DFT results

| Compound | Symmetry | Case | Theory | Remark | Result |
|---|---|---|---|---|---|
| orthorhombic CaMgGe (100) surface | Pnma | 14.8 Å thick film | HSE03+SOC | - | ionisation energy 2.17 eV |
| trigonal ordered WVS2.5Se1.5 | P3m1 | - | MS-PBEl | doubtful: it includes the strain energy of another functional's geometry | heat of formation -0.69 eV atom⁻¹ |